Computed values

WC gives tetragonal Sr2Pt4AgSb3 (P-4m2) (uniaxially strained by -1.5% along [001]) (remark: doubtful) an average DOS within approximately ±0.2 eV of the Fermi level of 0.373 states/eV per atom.

SevenNet-0 (machine-learned potential) gives tetragonal BaMg2Ag4 (I4/mmm) a bulk modulus K of 47 GPa.

DFT (PBEsol) predicts that cubic Li6PSe5Cl (F-43m) has an enthalpy of formation of -0.9 eV/atom.

SevenNet-l3i5 (machine-learned potential) gives Ca2V3O8 (C2/m) (+0.75% biaxial strain in the (001) plane) a strain energy E_s of 0.649 meV per atom and a mean in-plane normal stress in the tension-positive convention of 1.104 GPa.

DFT (r2SCAN) predicts that Ag3AuS2 (R32) has a c13 of 35.08 GPa, a c33 of 59.47 GPa, a c44 of 1.84 GPa and a ν_VRH of 0.449.

DFT (PBEsol) gives Mn3Nb2Ru3 (Cmmm) (on the lattice of Nb2V3Ru3) a magnetization M of 0.9 Bohr magnetons per atom.

DFT (r2SCAN) predicts that monoclinic Mo5Co3Ni2 (Cm) (at 10 GPa) has a lattice parameter along the a axis of 9.822 Å, a b-axis length of 2.574 Å, a c of 9.866 Å, a mass density of 10.34 g cm⁻³, an average nearest-neighbour interatomic distance of 2.471 Å and an average of the 12 shortest interatomic distances from the Co site of 2.577 Å.

DFT (PBEsol) predicts that beta-BaB2O4 (uniaxially strained by -1% along [0001]) has a static dielectric constant ε_0 of 8. Experimentally, unstrained BaB2O4 (β, R3c) has a static permittivity of 6.7 (single crystal, in the basal plane, unclamped).

hybrid DFT (HSE06) gives rhombohedral CaSnO3 (R-3) (+0.75% [1-100]/[11-20] shear strain) an onset energy of strong light absorption (abs. coeff. 10/μm) of 5.380 eV, a reflectance at 589 nm of 8.822 %, a real part of the complex refractive index at 589 nm of 1.845, a k at 589 nm of 0.000, a real part of the complex refractive index at 193 nm of 2.200 and a k at 193 nm of 0.331.

SevenNet-l3i5 (machine-learned potential) gives Pt3Ag5 (Cmmm) a wavenumber of the lowest-lying optical phonon at the Brillouin zone centre (negative if imaginary) of 73.39 cm^-1.

hybrid DFT (HSE06) predicts that tetragonal Hf5TaAg2 (P-4m2) (uniaxially strained by +2.4% along [001]) has a calculated band gap of 0.0 eV.

DFT (LDA) predicts that orthorhombic Cu4Zn2SiGeS8 (Amm2) has a calculated band gap of 0.6 eV.

hybrid DFT (HSE06) predicts that monoclinic La2Co2SiGeP2 (P21/m) (ferromagnetic) (remark: doubtful: it includes the strain energy of another functional's geometry) has an enthalpy of formation of -0.9 eV/atom.

HSE06+D3(BJ) gives C10H8BrN3O2 (P21/m) (remark: doubtful: it includes the strain energy of another functional's geometry) an enthalpy of formation of 0.0 eV/atom.

DFT (LDA) gives cubic Mn3Se4 (Fd-3m) an average DOS within approximately ±0.4 eV of the Fermi level of 0.577 states/eV per atom, a spin polarization around the Fermi energy of 52.04 % and a maximum local spin moment of 3.747 μB.

DFT (PBEsol) predicts that PtAlIn (P4/nmm) (+2.25% uniaxial strain along [100], other dimensions held) has an average DOS within approximately ±0.2 eV of the Fermi level of 0.394 states/eV per atom, a strain energy E_s of 5.231 meV per atom and a tension-positive uniaxial stress of 3.705 GPa.

hybrid DFT (HSE06) predicts that trigonal Sn4Ge2S3Te3 (P3m1) (remark: doubtful: it includes the strain energy of another functional's geometry) has an enthalpy of formation of -0.2 eV/atom.

DFT (PBEsol) predicts that cubic Ba2CePuO6 (Fm-3m) has a lattice parameter along the a axis of 8.763 Å, a mass density of 7.450 g cm⁻³ and an average nearest-neighbour interatomic distance of 2.355 Å.

SevenNet-l3i5 (machine-learned potential) predicts that tetragonal Mn2CoSi (I4/mmm) has a wavenumber of the lowest-lying optical phonon at the Brillouin zone centre (negative if imaginary) of 158.3 cm^-1.

r²SCAN+D3(BJ) gives NaHS (Cmme) a volume of 18 Å^3/atom.

vdW-DF3-opt1 predicts that cubic Al3Ga (Pm-3m) has an average Fermi velocity of 12.85 10⁵ m/s.

hybrid DFT (HSE06) gives orthorhombic MgZnGa4O8 (Amm2) (at the lattice parameters of MgZnAl4O8) an onset energy of strong light absorption (abs. coeff. 10/μm) of 6.631 eV, a reflectance at 589 nm of 8.995 %, a real part of the complex refractive index at 589 nm of 1.857, a k at 589 nm of 0.000, a real part of the complex refractive index at 193 nm of 2.149 and a k at 193 nm of 0.121. When unstrained Zn0.5Mg0.5Ga2O4 (alloy, spinel, Fd-3m) is measured, the refractive index is 1.935 (single crystal, at 800 nm, ellipsometry).

r²SCAN+D3(BJ) gives trigonal Zr2TiVS8 (P-3m1) (at 2 GPa) a dilatation ΔV/V of -4.660 %.

PET-OMAD-S (machine-learned potential) gives tetragonal K2Ca2SbBi (P4mm) a bulk modulus K of 18 GPa.

PET-MAD-S 1.6 (machine-learned potential) gives tetragonal Pb2SnZnS4 (P4/mmm) an enthalpy of formation of -0.5 eV/atom.

HSE06+D3(BJ) predicts that triclinic C11H20As2O3 (P1) (remark: doubtful: it includes the strain energy of another functional's geometry) has an enthalpy of formation of -0.2 eV/atom.

DFT (PBEsol) gives BaSrO4 (C2/m) (at 16 GPa) a volume of 13 Å^3/atom.

SevenNet-l3i5 (machine-learned potential) predicts that hexagonal Zr4C2TeSe (P-6m2) has a volume of 18 Å^3/atom.

hybrid DFT (HSE06) gives rhombohedral RbLi2YCl6 (R-3) (remark: doubtful) an orientationally averaged effective hole mass (harmonic average) of 1.434 m₀.

HLE17 predicts that hexagonal ZnTe (P6422) has an orientationally averaged effective hole mass (harmonic average) of 0.191 m₀. When ZnTe (phase not stated) is measured, the hole mass is 0.6 m_e (weighted average).

DFT (LDA) predicts that hexagonal AsF3 (P63/mmc) has a calculated lowest direct bandgap of 4.080 eV.

DFT (r2SCAN) gives tetragonal HfTiGe (P4/nmm) an average DOS within approximately ±0.2 eV of the Fermi level of 0.757 states/eV per atom.